First-principles data

r2SCAN meta-GGA gives Ca2ScPt2 [C2/c] (remark: metallic, and in good metals electrons carry most of the heat) a bulk over shear modulus of 3.12, a longitudinal sound speed of 3.62 km/s, a transverse sound speed of 1.71 km/s, a mean sound speed of 1.93 km/s, a Debye temperature of 199 K and a minimum lattice thermal conductivity of 0.47 W/(m K).

r2SCAN+rVV10 predicts that rhombohedral NTaTe [R-3m] (remark: metallic, and in good metals electrons carry most of the heat) has a bulk over shear modulus of 2.24, a longitudinal sound speed of 3.26 km/s, a transverse sound speed of 1.73 km/s, a mean sound speed of 1.93 km/s, a Debye temperature of 216 K and a minimum lattice thermal conductivity of 0.53 W/(m K).

r2SCAN+U gives Fe2P5O15 [Pc] a bulk over shear modulus of 1.95, a longitudinal sound speed of 6.34 km/s, a transverse sound speed of 3.50 km/s, a mean sound speed of 3.90 km/s, a Debye temperature of 503 K and a minimum lattice thermal conductivity of 1.4 W/(m K).

r2SCAN+rVV10 gives monoclinic C8H6Br2HgN4 [P21/c] a bulk over shear modulus of 2.43, a longitudinal sound speed of 2.60 km/s, a transverse sound speed of 1.34 km/s, a mean sound speed of 1.50 km/s, a Debye temperature of 191 K and a minimum lattice thermal conductivity of 0.54 W/(m K).

r2SCAN+rVV10 gives orthorhombic NO6TeY [Cmce] a bulk over shear modulus of 1.60, a longitudinal sound speed of 4.17 km/s, a transverse sound speed of 2.43 km/s, a mean sound speed of 2.70 km/s, a Debye temperature of 331 K and a minimum lattice thermal conductivity of 0.86 W/(m K).

r2SCAN meta-GGA gives orthorhombic AlGe2In2RhSc3 [Amm2] (remark: metallic, and in good metals electrons carry most of the heat) a bulk over shear modulus of 1.60, a longitudinal sound speed of 5.48 km/s, a transverse sound speed of 3.20 km/s, a mean sound speed of 3.55 km/s, a Debye temperature of 396 K and a minimum lattice thermal conductivity of 0.93 W/(m K).

r2SCAN+rVV10 predicts that triclinic C7H7N2NdO8 [P-1] has a bulk over shear modulus of 2.27, a longitudinal sound speed of 4.36 km/s, a transverse sound speed of 2.30 km/s, a mean sound speed of 2.57 km/s, a Debye temperature of 356 K and a minimum lattice thermal conductivity of 1.1 W/(m K).

r2SCAN meta-GGA predicts that monoclinic Hf2PdZr2 [C2/m] (remark: metallic, and in good metals electrons carry most of the heat) has a bulk over shear modulus of 2.98, a longitudinal sound speed of 4.04 km/s, a transverse sound speed of 1.95 km/s, a mean sound speed of 2.19 km/s, a Debye temperature of 237 K and a minimum lattice thermal conductivity of 0.58 W/(m K).

r2SCAN meta-GGA gives tetragonal Ga3Ir4MnY2 [P-4m2] (remark: metallic, and in good metals electrons carry most of the heat) a bulk over shear modulus of 4.52, a longitudinal sound speed of 4.17 km/s, a transverse sound speed of 1.72 km/s, a mean sound speed of 1.95 km/s, a Debye temperature of 222 K and a minimum lattice thermal conductivity of 0.62 W/(m K).

r2SCAN meta-GGA gives tetragonal Al2GaPt9 [P4/mmm] (remark: metallic, and in good metals electrons carry most of the heat) a bulk over shear modulus of 2.61, a longitudinal sound speed of 4.59 km/s, a transverse sound speed of 2.31 km/s, a mean sound speed of 2.59 km/s, a Debye temperature of 314 K and a minimum lattice thermal conductivity of 0.85 W/(m K).

r2SCAN meta-GGA gives cubic Mg4N12P6Se [I-43m] a bulk over shear modulus of 1.99, a longitudinal sound speed of 9.15 km/s, a transverse sound speed of 5.02 km/s, a mean sound speed of 5.60 km/s, a Debye temperature of 716 K and a minimum lattice thermal conductivity of 2.0 W/(m K).

r2SCAN+rVV10 predicts that orthorhombic As2Cs2Pd [Cmcm] has a bulk over shear modulus of 2.18, a longitudinal sound speed of 2.65 km/s, a transverse sound speed of 1.41 km/s, a mean sound speed of 1.58 km/s, a Debye temperature of 146 K and a minimum lattice thermal conductivity of 0.30 W/(m K).